Computed values

We ran r²SCAN+rVV10 on RuCp2 adsorbed on GaAs(100)-(2×2), ending in As dimers with one H each (coverage 0.78 per nm², intact) and found that its shortest nonbonded distance from adsorbate Ru to surface H is 3.07 Å and its largest change in Ru-C bond length on adsorption is 0.011 Å.
When RuCp2 adsorbed on Ge(111), with one H on each top Ge atom (coverage 0.80 per nm², intact) is calculated with r²SCAN+rVV10, the shortest nonbonded distance from adsorbate Ru to surface H is 3.02 Å.